Calculations on the gas-phase dissociation WO2I2⁻ → WOI2 + O⁻ with ωB97M-V//ωB97X-D3(BJ) (remark: not checked against measurements; unsure, as CCSD(T) disagrees) yield a 0 K dissociation energy of 7.93 eV. Calculations on the gas-phase dissociation SiEt2Cl2⁻ → SiEt2Cl⁻ + Cl with ωB97M-V//ωB97X-D3(BJ) (remark: not checked against measurements; the ion is at best metastable) yield a 0 K dissociation energy of 3.23 eV. With ωB97M-V//ωB97X-D3(BJ), we obtain for the gas-phase dissociation WF4Cl⁺ → WF4 + Cl⁺ (remark: not checked against measurements) a 0 K dissociation energy of 7.16 eV. Calculations on the gas-phase dissociation TiCp(NH2)⁻ → Ti(NH2)⁻ + Cp with ωB97M-V//ωB97X-D3(BJ) (remark: not checked against measurements; a ground state's spin is unsure; spin-contaminated; more diffuse functions might bind the anion more; the ion is at best metastable) yield a 0 K dissociation energy of 3.66 eV. Calculations on the gas-phase dissociation Mo(NtBu)2(NMe2)⁺ → Mo(NtBu)2 + NMe2⁺ with ωB97M-V//ωB97X-D3(BJ) (remark: not checked against measurements; a ground state's spin is unsure; the ion is taken intact, though it has a lower isomer) yield a 0 K dissociation energy of 5.97 eV. Calculations on AlOBr⁻(g) → AlBr(g) + O⁻(g) with ωB97M-V//ωB97X-D3(BJ) (remark: not checked against measurements) yield a 0 K dissociation energy of 4.42 eV. With ωB97M-V//ωB97X-D3(BJ), we obtain for the unimolecular decomposition of isolated Ge(NH2)⁺ to NH2 and Ge⁺ (remark: not checked against measurements) a 0 K dissociation energy of 4.53 eV. With ωB97M-V//ωB97X-D3(BJ), we obtain for removal of one neutral fluorine atom from gaseous SeOF⁻ to leave SeO⁻ (remark: not checked against measurements) a 0 K dissociation energy of 3.73 eV. With ωB97M-V//ωB97X-D3(BJ), we obtain for the gas-phase dissociation Hf(vinyl)Cl3⁻ → HfCl3 + C2H3⁻ (remark: not checked against measurements) a 0 K dissociation energy of 3.98 eV. With ωB97M-V//ωB97X-D3(BJ), we obtain for the gas-phase dissociation RuCpH(CO)⁻ → RuH(CO)⁻ + Cp (remark: not checked against measurements; a ground state's spin is unsure) a 0 K dissociation energy of 4.14 eV. With ωB97M-V//ωB97X-D3(BJ), we obtain for the gas-phase dissociation SiCl2(NH2)⁺ → SiCl2⁺ + NH2 (remark: not checked against measurements) a 0 K dissociation energy of 5.36 eV. Calculations on the gas-phase dissociation Ga(iPr)2⁻ → Ga(iPr) + iPr⁻ with ωB97M-V//ωB97X-D3(BJ) (remark: not checked against measurements) yield a 0 K dissociation energy of 2.45 eV. Calculations on ScHCl2⁻(g) → ScHCl(g) + Cl⁻(g) with ωB97M-V//ωB97X-D3(BJ) (remark: not checked against measurements) yield a 0 K dissociation energy of 3.16 eV. With ωB97M-V//ωB97X-D3(BJ), we obtain for the gas-phase dissociation InCpMe2⁺ → InCpMe + CH3⁺ (remark: not checked against measurements) a 0 K dissociation energy of 4.86 eV. Calculations on the gas-phase dissociation nBu⁻ → CH3CH2CH2CH + H⁻ (parent molecule: butyl radical) with ωB97M-V//ωB97X-D3(BJ) (remark: not checked against measurements; a ground state's spin is unsure; the ion is at best metastable) yield a 0 K dissociation energy of 3.80 eV. With ωB97M-V//ωB97X-D3(BJ), we obtain for the gas-phase dissociation nBuSH⁺ → CH3CH2CH2CHSH + H⁺ (parent molecule: 1-butanethiol) (remark: not checked against measurements) a 0 K dissociation energy of 8.45 eV. Calculations on the dissociation of Mn(CO)3⁺ into Mn(CO)2 and CO⁺ in the gas phase with ωB97M-V//ωB97X-D3(BJ) (remark: not checked against measurements) yield a 0 K dissociation energy of 8.87 eV. Calculations on the gas-phase dissociation Ga(OiPr)2⁺ → Ga(OiPr) + OiPr⁺ (rearranged) with ωB97M-V//ωB97X-D3(BJ) (remark: not checked against measurements) yield a 0 K dissociation energy of 0.27 eV. With ωB97M-V//ωB97X-D3(BJ), we obtain for gas-phase cleavage of the parent ion GeF3Cl⁺ into the fragment ion GeF3⁺ and atomic Cl (remark: not checked against measurements) a 0 K dissociation energy of 1.41 eV. Calculations on the gas-phase dissociation SnMe3(CH2Ph)⁺ → SnMe2(CH2Ph)⁺ + CH3 with ωB97M-V//ωB97X-D3(BJ) (remark: not checked against measurements) yield a 0 K dissociation energy of 1.53 eV. Calculations on AsFCl2⁻(g) → AsCl2(g) + F⁻(g) with ωB97M-V//ωB97X-D3(BJ) (remark: not checked against measurements) yield a 0 K dissociation energy of 2.79 eV. Calculations on the gas-phase dissociation SiH(NHtBu)⁺ → Si(NHtBu)⁺ + H with ωB97M-V//ωB97X-D3(BJ) (remark: not checked against measurements) yield a 0 K dissociation energy of 1.35 eV. Calculations on the gas-phase dissociation Sn(GeH3)Cl3⁻ → SnCl3 + GeH3⁻ with ωB97M-V//ωB97X-D3(BJ) (remark: not checked against measurements) yield a 0 K dissociation energy of 2.85 eV. With ωB97M-V//ωB97X-D3(BJ), we obtain for the gas-phase dissociation InS⁺ → In⁺ + S (remark: not checked against measurements) a 0 K dissociation energy of 0.47 eV. Calculations on the gas-phase dissociation PMe2(SMe)⁺ → PMe2⁺ + SMe with ωB97M-V//ωB97X-D3(BJ) (remark: not checked against measurements) yield a 0 K dissociation energy of 2.90 eV. With ωB97M-V//ωB97X-D3(BJ), we obtain for the dissociation of Co(SiH3)(CO)⁺ into Co(CO) and SiH3⁺ in the gas phase (remark: not checked against measurements; spin-contaminated) a 0 K dissociation energy of 3.26 eV. Calculations on the gas-phase dissociation Mo(OMe)3⁻ → Mo(OMe)2 + OCH3⁻ with ωB97M-V//ωB97X-D3(BJ) (remark: not checked against measurements; a ground state's spin is unsure) yield a 0 K dissociation energy of 2.79 eV. With ωB97M-V//ωB97X-D3(BJ), we obtain for GaBrI⁻(g) → GaI(g) + Br⁻(g) (remark: not checked against measurements) a 0 K dissociation energy of 1.51 eV. With ωB97M-V//ωB97X-D3(BJ), we obtain for the gas-phase dissociation BMe2(PH3)⁻ → BMe(PH3)⁻ + CH3 (remark: not checked against measurements) a 0 K dissociation energy of 4.16 eV. Calculations on GeCl2Br2⁻(g) → GeClBr2(g) + Cl⁻(g) with ωB97M-V//ωB97X-D3(BJ) (remark: not checked against measurements) yield a 0 K dissociation energy of 2.28 eV. With ωB97M-V//ωB97X-D3(BJ), we obtain for removal of one neutral fluorine atom from gaseous TiHF2⁻ to leave TiHF⁻ (remark: not checked against measurements; a ground state's spin is unsure; spin-contaminated) a 0 K dissociation energy of 6.79 eV. With ωB97M-V//ωB97X-D3(BJ), we obtain for the gas-phase dissociation GaCl2(OH)⁻ → GaCl2 + OH⁻ (remark: not checked against measurements) a 0 K dissociation energy of 4.00 eV.